crystal; space group; system; theory; remark; bond length d of the most stretched Ti–Ti pair at a tensile strain of 27.5% [angstrom]; bond length d of the most stretched Ti–Ti pair at a tensile strain of 30% [angstrom]; bond length d of the most stretched Ti–Ti pair at a tensile strain of 32.5% [angstrom]; bond length d of the most stretched Ti–Ti pair at a tensile strain of 35% [angstrom]; bond length d of the most stretched Ti–Ti pair at a tensile strain of 37.5% [angstrom]; bond length d of the most stretched Ti–Ti pair at a tensile strain of 40% [angstrom]
titanium; P6₃/mmc, No. 194; in tension along [0001], other stresses relaxed; r2SCAN; in r2SCAN the structure is unstable, or nearly so, even before it's strained; 3.352; 3.401; 3.451; 3.501; 3.552; 3.603